DFT results

transition-state theory on HSE06-D3(BJ)//r²SCAN+rVV10 run on non-crystalline SiO₂ with 4.1 surface OH groups per square nanometer, reaction O-H* + Ru(acac)2(CO)2 → O-Ru(acac)(CO)2* + Hacac (Ru(acac)2(CO)2 = bis(acetylacetonato)dicarbonylruthenium), lateral cell area 1.45 nm², under 10 Pa of gas (remark: r2SCAN+rVV10 missed its lab check on sticking probabilities; an approximate top, which may be no true saddle; crowded by its periodic images; one patch of a glass that a learned potential made; the product can fall back, so it assumes a further step that takes 1 s; the saddle may be that of another motion; the slab has a lower form) finished: log10(net TOF / s⁻¹) at 150 °C, without competing reactions = -6.4, log10(net TOF / s⁻¹) at 250 °C, without competing reactions = -5.8, log10(net TOF / s⁻¹) at 350 °C, without competing reactions = -4.6, log10(net TOF / s⁻¹) at 450 °C, without competing reactions = -3.8